Simulation summary

Compound & Case & Method & Remark & Result \\
\hline
InGaZnO$_4$ in the amorphous state & Ga atom (bonded to 4 O at 1.83 to 1.86 Å), melt-quench model no. 4, without defects & r2SCAN with semicore states & such values missed their lab check; a learned potential made the glass & quadrupole coupling C_Q of ⁷¹Ga 21.9 MHz \\
clean Si(001)-(2×1) surface & reaction SiHCl3(g) → SiCl3* + H* (dissociative adsorption) at the two atoms of one dimer (bare Si and bare Si), surface supercell of 2.36 nm² & r2SCAN+rVV10 & - & length of the new Si-Si bond in the product 2.34 Å; length of the new H-Si bond in the product 1.49 Å \\